1. rhombohedral chromia [R-3c], neutral Va_Cr defect, 40-atom cell: GGA-PBEsol average outward relaxation of the first-neighbor shell around the defect 0.099 Å, max. displacement of host atoms 0.129 Å
2. orthorhombic lead tin sulfide (PbSnS2) [Pmm2]: PET-OMAD-S (machine-learned potential) volume 24.8 Å³/atom
3. nickel, (111)-oriented film, about 10 Å thick, with Fe for the outermost Ni: GGA-PBE density of states within about 0.2 eV of the Fermi energy 1.399 states/eV per atom, spin polarisation of the electronic states near the Fermi level -67.82 %, highest spin moment of any atom 2.559 Bohr magnetons
4. orthorhombic titanium iridium oxide (TiIrO4) [Cmmm], (010) facet, 12.9 Å film: revPBE density of states within about 0.2 eV of the Fermi energy 0.459 states/eV per atom
5. rhombohedral lanthanum aluminate(11-20) surface, 10.7 Å film: GGA-PBEsol mean nearest-neighbour distance 1.968 Å, slab thickness d between the centres of the outermost atoms 10.01 Å, shortest interatomic distance 1.812 Å
6. monoclinic Ge6Si [C2/m], neutral Va_Ge defect (site 5 of 6), 42-atom cell: GGA-PBEsol highest spin moment of any atom 0.008 Bohr magnetons
7. WB4 [Immm], neutral H interstitial, 40-atom cell, W-rich: r²SCAN formation enthalpy 1.59 eV
8. beta-HGaO2 [Pmn2_1]: GGA-PBE maximum zone-centre phonon frequency ω_max of the modelled cell 2586 1/cm